Computed values

* rhombohedral Ge2N4Si (R3m): PET-OMat-S (machine-learned potential) volume 9.6 Å³/atom
* orthorhombic PtRuTaTi (Pmmm): DFT-PBEsol volume 15.2 Å³/atom
* TiZr2O6 (P-3m1): MACE-MPA-0 (machine-learned potential) volume 10.8 Å³/atom
* rhombohedral Ge3Si7 (R3m), (010)-plane biaxial strain: +1.6%: DFT-PBE volume 22.0 Å³/atom